DFT results

Compound & Symmetry & System & Functional & Remark & Result & measured \\
\hline
Ba2Cu2PSb & P-6m2 & -1% biaxial strain in the (0001) plane & PBEsol & - & a-axis length 4.305 Å; c 9.453 Å; ρ 6.070 g cm⁻³; average nearest-neighbor distance ⟨d$_{NN}$⟩ 2.766 Å; smallest first-neighbour distance of barium 3.327 Å; longest center-to-vertex distance in the Ba coordination polyhedron 3.535 Å & - \\
trigonal ordered Ge$_{0.375}$Si$_{0.625}$ & P3m1 & - & SCAN & - & theoretical energy band gap 0.60 eV & - \\
tetragonal Pb$_{3}$ZnSnS$_{5}$ & I4mm & - & PBEsol & - & mean atomic volume 24.0 Å3/atom & - \\
rhombohedral ordered In$_{0.2}$Ga$_{0.8}$P$_{0.8}$Sb$_{0.2}$ & R3m & under uniaxial strain of -0.5% in the [0001] direction & LDA & - & strain energy 0.228 meV per atom; uniaxial normal stress (compression negative) -0.667 GPa & - \\
tetragonal SnSi$_{2}$Ge$_{3}$ & I$\bar{4}$m2 & under biaxial strain of +0.75% in the (001) plane & LDA & doubtful: the gap is so narrow that the bands may be crossed or inverted & theoretical min. direct gap 0.116 eV & - \\
orthorhombic ScBN$_{2}$ & Cmm2 & lattice parameters set to AlBN$_{2}$ values & r²SCAN+rVV10 & - & average DOS within approximately ±0.2 eV of the Fermi level 0.182 states/eV per atom; mean Fermi velocity ⟨v$_{F}$⟩ 5.244 10⁵ m/s & - \\
tetragonal Fe$_{2}$CoNi & P4/mmm & - & LDA & - & average DOS within approximately ±0.2 eV of the Fermi level 1.262 states/eV per atom; mean Fermi velocity ⟨v$_{F}$⟩ 2.283 10⁵ m/s; DOS spin polarization near E$_{F}$ -75.97 %; largest local magnetic moment (spin contribution) 2.653 Bohr magnetons & - \\
monoclinic Nb$_{3}$WNi$_{4}$Si$_{4}$ & Pm & (001) biaxial strain, ε$_{∥}$ = -2.4%, ε$_{⊥}$ = 0 & LDA & - & theoretical energy band gap 0.00 eV & - \\
TiO$_{2}$ (anatase) & - & under biaxial strain of +2.4% in the (001) plane & GLLB-SC & - & theoretical energy band gap 3.98 eV & unstrained TiO2 (anatase, I41/amd): band gap 3.2 eV (bulk) \\
tetragonal MnCoNi$_{4}$Al$_{4}$ & P4mm & - & LAK & - & net magnetic moment μ 0.54 μB per atom & - \\
monoclinic AuCr$_{2}$GaO$_{4}$ & C2/m & under biaxial strain of -1% in the (001) plane & PBEsol & not the ground state & average DOS within approximately ±0.2 eV of the Fermi level 0.204 states/eV per atom; DOS spin polarization near E$_{F}$ 17.78 %; largest local magnetic moment (spin contribution) 2.265 Bohr magnetons; strain energy 2.040 meV per atom; mean in-plane stress (negative in compression) -3.011 GPa & - \\
monoclinic PdNi$_{3}$Ag$_{2}$Sn$_{2}$ & Pm & under biaxial strain of +1.5% in the (010) plane & PBE & - & average DOS within approximately ±0.2 eV of the Fermi level 0.591 states/eV per atom; strain energy 2.691 meV per atom; mean in-plane stress (negative in compression) 1.996 GPa & - \\
trigonal ordered Sn$_{0.5}$Si$_{0.5}$O$_{2}$ & P$\bar{3}$m1 & - & rigid-ion Morse (force field) & - & bulk modulus K 92 GPa & - \\
tetragonal Ga$_{3}$SbS$_{4}$ & I4/mmm & under biaxial strain of -1.5% in the (001) plane & MACE-MPA-0 (machine-learned potential) & - & mean atomic volume 20.6 Å3/atom & - \\
tetragonal ZrNbN$_{2}$ & P4/mmm & -3% strain along the [110] axis, no transverse cell relaxation & PBE & - & average DOS within approximately ±0.2 eV of the Fermi level 0.432 states/eV per atom; uniaxial normal stress (compression negative) -21.10 GPa & - \\
monoclinic Sr$_{2}$GdAu$_{5}$S$_{6}$ & C2/m & - & PBE+U & - & formation energy per atom -1.07 eV/atom & - \\